Simulation summary

## Ge7Sn in P-4m2, no. 115, V_{Sn} (q = 0) defect, 32-atom cell
rev-vdW-DF2 results
calculated gap between filled and empty levels: 0.000 eV

## BiHInRb in R3m, no. 160, V_{Bi} (q = 0) defect, 32-atom cell
N12 results
calculated gap between filled and empty levels: 0.000 eV

## CaO5V2 in P21/m, no. 11
PBE0-1/3 results
calculated gap between filled and empty levels: 5.373 eV
largest spin moment on one atom: 0.796 μB

## Ni4Si4Ti3 in C2/m, no. 12, Ti_{Ni} (q = 0) defect, 33-atom cell
hybrid DFT (HSE06) results
calculated gap between filled and empty levels: 0.000 eV

## Hg2SeTe3Zn2 in P3m1, no. 156
DFT (r2SCAN) results
calculated gap between filled and empty levels: 0.000 eV

## Ga7N2P5 in I-4m2, no. 119, Cd_{Ga} defect (site 4 of 4), 14.3% Cd
RS-DDH results
calculated gap between filled and empty levels: 0.000 eV

## AsGaIn5P5 in Pmm2, no. 25, V_{P} (q = 0) defect (site 4 of 5), 24-atom cell
DD-RSH-CAM results
calculated gap between filled and empty levels: 0.000 eV

## AgF6Na2Sc in R3, no. 146, O_{F} defect (4-fold site), 1 in 24
DFT (r2SCAN) results
calculated gap between filled and empty levels: 0.662 eV

## MnO4U in Imma, no. 74, Mn_{U} (q = 0) defect, 24-atom cell
hybrid DFT (HSE06) results
calculated gap between filled and empty levels: 0.000 eV
net spin moment of the cell: 21 μB
largest spin moment on one atom: 3.994 μB

## stannite Cu2GeHgS4 in I-42m, no. 121, Ag_{Hg} defect, 1 in 4
DFT (PBEsol) results
calculated gap between filled and empty levels: 0.000 eV

## NiSTe, V_{S} (q = 0) defect in a sheet, 36-atom cell
HISS results
calculated gap between filled and empty levels: 0.187 eV

## cubic BaZrO3 in Pm-3m, Cr substituting for Zr, 12.5% Cr
hybrid DFT (HSE06) results
calculated gap between filled and empty levels: 2.069 eV
net spin moment of the cell: 2 μB
largest spin moment on one atom: 2.030 μB